First-principles data

r2SCAN meta-GGA run on Ba₂Ca₃Pt₂ (C2/m) finished: formation energy = -0.63 eV/atom
r2SCAN meta-GGA run on Ta₂Nb₆W (P1̄) finished: formation energy = -0.01 eV/atom
r2SCAN meta-GGA run on Ag₅PaS₅ (C2/m) finished: formation energy = -0.64 eV/atom
r2SCAN meta-GGA run on BaSrPt2Ga2 (P-3m1) finished: formation energy = -0.87 eV/atom
r2SCAN+rVV10 run on C₁₆H₁₁FeNO₅S₂ (P1̄) finished: formation energy = -0.20 eV/atom
r2SCAN+rVV10 run on Cs4GaI5 (I4) finished: formation energy = -1.44 eV/atom
r2SCAN meta-GGA run on Rh₆PtZn (C2/m) finished: formation energy = -0.11 eV/atom
r2SCAN+rVV10 run on Li₂ScInCl₆ (R3̄) finished: formation energy = -2.04 eV/atom
r2SCAN meta-GGA run on Sr₂PtZn₂ (C2/m) finished: formation energy = -0.55 eV/atom
r2SCAN meta-GGA run on La₂Zr₃Ge₄ (P2₁/c) finished: formation energy = -0.94 eV/atom
r2SCAN+U run on ErNiO3 (P21/c) finished: formation energy = -2.56 eV/atom
r2SCAN+U+rVV10 run on Mg₂CoCl₆ (P3̄1m) finished: formation energy = -1.79 eV/atom
r2SCAN meta-GGA run on Sm₂Co₇B₃ (P6/mmm) finished: formation energy = -0.27 eV/atom
r2SCAN+rVV10 run on C₃H₆KNO₅ (P2₁/c) finished: formation energy = -0.89 eV/atom
r2SCAN+U run on Ba₇CoV₆O₂₁Cl₄ (Cmcm) finished: formation energy = -2.83 eV/atom
r2SCAN meta-GGA run on Zr₇O₁₁N₂ (P1) finished: formation energy = -3.37 eV/atom
r2SCAN meta-GGA run on K3Bi2(PO4)3 (C2/c) finished: formation energy = -2.26 eV/atom
r2SCAN meta-GGA run on Mg₄Pd₃Ag (R3̄m) finished: formation energy = -0.58 eV/atom
r2SCAN meta-GGA run on ZrPtIn (P6̄2m) finished: formation energy = -0.92 eV/atom
r2SCAN meta-GGA run on Sr₂AgSn (P4/mmm) finished: formation energy = -0.51 eV/atom
r2SCAN meta-GGA run on La₃Zn₃Ge₂ (Cmcm) finished: formation energy = -0.66 eV/atom
r2SCAN meta-GGA run on CaPd₇Bi₂ (I4/mmm) finished: formation energy = -0.33 eV/atom
r2SCAN meta-GGA run on La₂Pt₄SnSb₃ (P4̄m2) finished: formation energy = -0.99 eV/atom
r2SCAN+U run on TlPu₂I₆ (P3̄1m) finished: formation energy = -1.35 eV/atom
r2SCAN meta-GGA run on Sr₂CaWO₆ (Pmmn) finished: formation energy = -2.99 eV/atom
r2SCAN+rVV10 run on VMo2Te4Se2 (P3m1) finished: formation energy = -0.46 eV/atom
r2SCAN+rVV10 run on RbTl₂SmBr₆ (R3) finished: formation energy = -1.61 eV/atom
r2SCAN meta-GGA run on Mg2TaIr3 (Cmmm) finished: formation energy = -0.65 eV/atom
r2SCAN meta-GGA run on Hf4C2BiS (P-6m2) finished: formation energy = -1.07 eV/atom
r2SCAN+rVV10 run on CsOsHBr₆ (P1̄) finished: formation energy = -0.65 eV/atom
r2SCAN+rVV10 run on RbNdSe₄ (P4/nbm) finished: formation energy = -1.38 eV/atom
r2SCAN meta-GGA run on Ag₄Al₇ (Cm) finished: formation energy = 0.03 eV/atom